Simulation summary

r2SCAN gives cubic Li₃Ge (Fm-3m) a net magnetization of 0.00 μB/atom.

r2SCAN gives monoclinic yttrium titanium tantalate (P2₁/c) a net magnetization of 0.00 μB/atom.

r2SCAN predicts that hexagonal Lu₆YOs₃ (P6₃mc) has a net magnetization of 0.00 μB/atom.

r2SCAN gives tetragonal Rb₂LiCuI₄ (I-42m) a net magnetization of 0.00 μB/atom.

vdW-DF-cx gives rhombohedral LuSI (R-3m) a net magnetization of 0.00 μB/atom.

r2SCAN gives tetragonal PbSbTe₂ (P4/mmm) a net magnetization of 0.00 μB/atom.

r2SCAN predicts that monoclinic Cu₂ZnGa₂Te₅ (C2) has a net magnetization of 0.00 μB/atom.

r2SCAN+rVV10 gives rhombohedral ordered Ba₀.₅Sr₀.₅Cu₂Ga (R-3m) a net magnetization of 0.00 μB/atom.

r2SCAN gives cubic YPdCu₄ (F-43m) a net magnetization of 0.00 μB/atom.

r2SCAN predicts that trigonal Ca₃La₂Zn₄Te₃ (P-3m1) has a net magnetization of 0.11 μB/atom.

r2SCAN+rVV10 predicts that Na2Li2MgP2 (R-3m) has a net magnetization of 0.00 μB/atom.

r2SCAN gives tetragonal CaZnSbH (P4/nmm) a net magnetization of 0.00 μB/atom.

r2SCAN gives Li7Ba2Au (R3m) a net magnetization of 0.00 μB/atom.

vdW-DF3-opt2 predicts that K2NaBP2 (Ibam) has a net magnetization of 0.00 μB/atom.

r2SCAN gives cubic LiAsTe₂ (Fd-3m) a net magnetization of 0.00 μB/atom.

r2SCAN+rVV10 predicts that tetragonal Ba₂NbO₂F₄ (I4/mmm) (remark: the magnetic order is undecided) has a net magnetization of 0.11 μB/atom.

r2SCAN+rVV10 gives tetragonal LiClF₂ (I-42d) a net magnetization of 0.00 μB/atom.

r2SCAN+U predicts that kotoite-type manganese orthoborate (remark: the magnetic order is undecided) has a net magnetization of 0.00 μB/atom.

r2SCAN predicts that Na2SiH6 (P-3m1) has a net magnetization of 0.00 μB/atom.

r2SCAN predicts that orthorhombic SrICl (Pnma) has a net magnetization of 0.00 μB/atom.

r2SCAN predicts that tetragonal TlGe₂I₅ (I4/mcm) has a net magnetization of 0.00 μB/atom.

r2SCAN gives cubic Li₂PdP (F-43m) a net magnetization of 0.00 μB/atom.

rev-vdW-DF2 gives orthorhombic LiI·H₂O (Pmma) a net magnetization of 0.00 μB/atom.

r2SCAN+rVV10 gives tetragonal Na₁₆In₂S₇ (P4/mmm) a net magnetization of 0.00 μB/atom.

PBEsol predicts that tetragonal LaCd₂Al₂ (I4/mmm) has a net magnetization of 0.00 μB/atom.

r2SCAN gives Li2CdZnF6 (R3) a net magnetization of 0.00 μB/atom.

HSE06 gives orthorhombic GaAl₂N₃ (Cmc2₁) a net magnetization of 0.00 μB/atom.

r2SCAN gives monoclinic sodium bromite (C2/c) a net magnetization of 0.00 μB/atom.

r2SCAN predicts that BiAuO3 (Pnma) has a net magnetization of 0.00 μB/atom.

HSE06+D3 gives orthorhombic LuSeBr (Pmmn) a net magnetization of 0.00 μB/atom.

r2SCAN+rVV10 predicts that NbSeS2 (P-1) has a net magnetization of 0.00 μB/atom.

PBEsol predicts that orthorhombic TcPd₂ (Immm) has a net magnetization of 0.00 μB/atom.